First-principles data

| crystal | case | functional | remark | nuclear quadrupole coupling constant C_Q of ⁶⁷Zn [MHz] |
|---|---|---|---|---|
| InGaZnO4 (amorphous, low density, 5.24 g/cm³) | Zn atom (bonded to 5 O at 2.00 to 2.27 Å) (the higher in coupling of 2 such), quenched sample no. 6, free of defects | r2SCAN with semicore states | such values missed their lab check; a learned potential made the glass | 29.6 |